DFT results

Compound & Symmetry & Functional & Theoretical VBM–CBM gap [eV] \\
\hline
Lu(BrO3)(OH)2 & P1, No. 1 & r2SCAN+rVV10 & 4.3 \\
BeHI & Cmc21, No. 36 & r2SCAN+rVV10 & 4.3 \\